Computed values

Crystal, Symmetry, System, Functional, Result
trigonal BaZnO2, P3121, (01-12) facet, DFT (r2SCAN), surface energy per unit area 0.8 J m-2
rhombohedral Mg5Mn3O8, R-3m, -, r2SCAN+U, incompressibility 163 GPa
cubic ZrCoNi4, F-43m, -, DFT (r2SCAN), largest site-resolved magnetic moment 1.85 μB; magnetization 0.41 T; absolute DOS spin polarization at E_F 55 %; min(E_non-FM) − E_FM 49 meV per magnetic atom
tetragonal LaTh3Cr8Si8, P4/mmm, (1 1 3) facet, DFT-PBEsol, work function Φ 4.0 eV